Formula & Theory & Remark & Work of interfacial separation [J m-2] \\
\hline
orthorhombic Pd$_{3}$B(010) grown on trigonal GaPO$_{4}$(10$\bar{1}$0) & r2SCAN+rVV10 & this method failed a lab check: work of separation & 0.991 \\